Simulation summary

PBEsol run on Ge2SbAuTe5 in P3m1 finished: cell length a = 4.172 Å, lattice parameter c = 15.78 Å, mass density = 7.695 g/cc, ⟨dNN⟩ = 2.900 Å
PBEsol run on MnFe5 in P-3m1, (0001)-plane biaxial strain: +1.5%, cell clamped out of plane finished: magnetic moment = 1.94 μB/atom
vdW-DF2 run on Ba3ZrTi2O9 in Pmm2 (remark: doubtful: it includes the strain energy of another functional's geometry) finished: enthalpy of formation = -3.57 eV per atom
r²SCAN run on TaNb2C3 in C2/m finished: electronic DOS in a window of about ±0.4 eV centered on the Fermi energy = 0.396 states/eV per atom